compound; space group; functional; result
barium yttrium iron oxide (Ba2YFeO6); No. 225; r2SCAN+U; net spin moment 0.0 μB/atom
potassium terbium thulium selenide (K4Tb3TmSe8); No. 166; r2SCAN+rVV10 shifted to the HSE06 gap; "ordinary refractive index at 589 nm 2.49; refractive index along the c axis at 589 nm 2.31"